| Crystal | Symmetry | Functional | Result |
|---|---|---|---|
| cubic Ni6AuZnN2 | Fm-3m | r2SCAN | minimum Ni–N interatomic distance 1.88 Å; minimum Ni–Au interatomic distance 2.66 Å; minimum Ni–Zn interatomic distance 2.66 Å |
| HfCrCo | Imma | r2SCAN | volume per atom 14.4 Å³ per atom |
| monoclinic C4H10CoKN2O7 | P2/c | r2SCAN+U+rVV10 | stiffness coefficient c44 4.0 GPa; stiffness coefficient c55 10.3 GPa; stiffness coefficient c66 0.0 GPa; stiffness coefficient c15 1.5 GPa; stiffness coefficient c25 0.9 GPa; stiffness coefficient c35 -0.5 GPa |
| monoclinic SrMnF5 | C2/c | r2SCAN+U shifted to the HSE06 gap | refractive index at 589 nm for light polarized along c 1.43; refractive index nb at 589 nm 1.47; RI (589 nm, ⊥ bc plane) 1.51 |